{"compound": "Ir3TiCa2Ge4", "space_group": "P-4m2, No. 115", "method": "r2SCAN", "Fermi-level DOS including spin-orbit effects [per eV per atom]": 0.56}
{"compound": "Ta8Ti", "space_group": "I4/mmm, No. 139", "method": "r2SCAN", "Fermi-level DOS including spin-orbit effects [per eV per atom]": 1.45, "spin-orbit-corrected cohesive energy E_coh [eV per atom]": 7.17}